[r2SCAN shifted to the HSE06 gap] RbBa2OsO5 [Immm]: calculated absorption onset relative to the band gap = 0.02 eV, direct-transition absorption onset at α = 10 × 10⁴ cm⁻¹ = 2.71 eV, linear absorption coefficient (direct transitions, 589 nm) = 0.00 per μm, theoretical maximum power conversion efficiency of a 0.5 μm thick solar cell from direct absorption = 9.2 %
[r2SCAN+rVV10] BiSb2 [P-3m1]: plasma energy ħω_p = 1.85 eV, Fermi-surface rms average of vF = 7.52 ×10⁵ m/s, resistivity–mean free path product (ρλ) = 112 ×10⁻¹⁶ Ω m², minimum unscreened plasma frequency = 1.83 eV, max. plasma freq. = 1.90 eV, ρλ product along the best axis = 103 ×10⁻¹⁶ Ω m²
[r2SCAN] diopside (CaMgSi2O6) [C2/c]: average QTAIM atomic volume of Ca = 11.6 Å³, average QTAIM atomic volume of Mg = 4.5 Å³, average QTAIM atomic volume of Si = 2.8 Å³, average QTAIM atomic volume of O = 14.7 Å³
[r2SCAN+SOC] FeRhIr2 [C2/m]: MAE density = 2.95 MJ/m³, magnetic anisotropy energy (MAE) = 1.0 meV per magnetic atom